Calculated properties

- 2H-molybdenum ditelluride, Li-on-Mo substitution, substitution level 1/8: DFT (LDA) (remark: doubtful: the moment doesn't fit the electron count, so bands are partly filled on this k-mesh) calculated energy gap between occupied and unoccupied states 0.000 eV
- double perovskite ZnUBa$_{2}$O$_{6}$, neutral antisite U on the Ba sublattice, 40 atoms per supercell: DFT-HSE06 calculated energy gap between occupied and unoccupied states 1.871 eV, M$_{tot}$ per cell 4 Bohr magnetons, largest atomic spin magnetic moment 1.127 Bohr magnetons
- α-lead dioxide (space group Pbcn, orthorhombic): LDA (VWN) calculated energy gap between occupied and unoccupied states 0.000 eV
- Al$_{7}$GaN$_{7}$As (space group Pm, monoclinic), neutral vacant N site (site 1 of 7), 32 atoms per supercell: DFT-r2SCAN calculated energy gap between occupied and unoccupied states 0.000 eV
- CaSrRb$_{2}$As$_{2}$ (space group P-4m2, tetragonal), Si-on-As substitution, substitution level 1/8: AM05 calculated energy gap between occupied and unoccupied states 0.000 eV
- Mg2Ag2Ga2Se5I (space group Cm), middle pair: DFT-HSE06 calculated energy gap between occupied and unoccupied states 0.000 eV
- GaK (space group Pnma, orthorhombic): DFT-HSE06 calculated energy gap between occupied and unoccupied states 0.000 eV
- CrCsTe$_{2}$ (space group R3m, rhombohedral), neutral antisite Cr on the Te sublattice (site 1 of 2), 28 atoms per supercell: HISS calculated energy gap between occupied and unoccupied states 0.613 eV, M$_{tot}$ per cell 29 Bohr magnetons, largest atomic spin magnetic moment 4.332 Bohr magnetons